DFT results

Formula, Symmetry, Method, Average DOS within approximately ±0.4 eV of the Fermi level [states/eV per atom]
orthorhombic ordered W0.125Mo0.875N, "Pmm2, orthorhombic", r²SCAN, 0.376